AgPd4Ca5(101) slab (No. 123), 10.3 Å slab / DFT (PBEsol) / average DOS within approximately ±0.2 eV of the Fermi level 0.506 states/eV per atom
IrRuMo4Ta2 (No. 47) / PET-OMat-S (machine-learned potential) / formation enthalpy -0.15 eV/atom
Bi10Se3 (R-3m), P substituting for Se (3-fold site), 1 in 12 / DFT-LDA (remark: doubtful: it includes the strain energy of another functional's geometry) / energy of substitution 1.08 eV
PbBaCl4 (No. 123) / DFT (r2SCAN) / me* 0.46 m0